DFT-HSE06 run on anatase TiO2 (I41/amd), Fe on Ti's site, charge 0, spin 2, about D2d symmetry, nucleus: Ti with 6 O at 1.88 to 2.01 Å, 3.04 Å from the atom with the most spin, mean of 4 alike (remark: hardly checked against measurements for such a metal) finished: ⁴⁷Ti principal hyperfine coupling constant (smallest in magnitude) = -0.49 MHz, principal titanium-47 hyperfine parameter of intermediate magnitude = -0.58 MHz, largest-magnitude principal value of the ⁴⁷Ti hyperfine tensor = -1.21 MHz, core spin-polarisation contribution to the ⁴⁷Ti Fermi contact term = 0.06 MHz